First-principles data

We ran HSE06 on the (100) facet of MnBiS2Br (No. 12) (t_film = 12.5 Å) (remark: not the ground state) and found that its calculated bandgap is 1.31 eV.
When Sr2Cu2CoO2Se2 (No. 139) is calculated with LDA+SOC, the average DOS within approximately ±0.2 eV of the Fermi level is 0.540 states/eV per atom, the largest on-site spin moment is 1.592 μB and the magnitude of the largest atomic orbital magnetic moment is 0.089 μB.
We ran r2SCAN on As_Sb in Sc4C2SbP (No. 187) (substituted fraction x = 1/4) and found that its average DOS within approximately ±0.4 eV of the Fermi level is 0.218 states/eV per atom.
We ran PBEsol on the (101) facet of SrBe2P2 (No. 139) (t_film = 10.5 Å) and found that its surface energy per unit area is 0.83 J/m².
We ran optB86b-vdW on V10Ge7 (No. 162) and found that its average DOS within approximately ±0.4 eV of the Fermi level is 0.815 states/eV per atom.
We ran r2SCAN on the (11-20) facet of SnSi3C (No. 160) (t_film = 5.5 Å) and found that its mean nearest-neighbor separation is 2.086 Å, its slab thickness between the outermost nuclei is 4.934 Å and its minimum nearest-neighbour distance is 1.534 Å.
We ran GAM on WMo3P6As2 (No. 8) and found that its V/N is 14.4 Å³/atom.
When the (100) surface of ScCoBN (P4/nmm) (4.9 Å film) is calculated with HSE06 (remark: doubtful: it includes the strain energy of another functional's geometry), the surface energy per unit area is 2.64 J/m².
When the (110) facet of Sc2TiAs3 (No. 139) (t_film = 5.3 Å) is calculated with MVS, the WF is 4.04 eV.
When the (100) facet of SrMg2SnSi (No. 107) (t_film = 6.9 Å) is calculated with r2SCAN, the surface energy per unit area is 0.91 J/m².
We ran r2SCAN on HfS2Cl2 (No. 12) (remark: doubtful) and found that its CBM effective mass is 1.21 mₑ.
We ran r²SCAN+rVV10 on Cd_Sn in TiCoSn (No. 62) (substituted fraction x = 1/8) (remark: doubtful: the average over energy may be far from the value at the Fermi level itself, and can even change the other way) and found that its average DOS within approximately ±0.4 eV of the Fermi level is 0.547 states/eV per atom.